Calculated properties

crystal, symmetry, theory, result
Y₃Pt₄Al₇, "C2/m, #12", r²SCAN, plasma frequency 3.65 eV; rms Fermi velocity 4.68 ×10⁵ m/s; resistivity times mean free path 18.4 ×10⁻¹⁶ Ω m²; lowest plasma frequency 2.34 eV; highest plasma frequency 4.92 eV; resistivity times mean free path along best axis 10.5 ×10⁻¹⁶ Ω m²
FeIn₂Te₄, "I-42m, #121", r2SCAN+rVV10, "electrons per atom (filled shells, Fe 3d) 6.5; band centre from the valence band top (filled shells, Fe 3d) -3.01 eV; electrons per atom (filled shells, In 5s) 1.1; band centre from the valence band top (filled shells, In 5s) -6.12 eV; electrons per atom (filled shells, In 5p) 1.7; electrons per atom (filled shells, Te 5s) 1.7"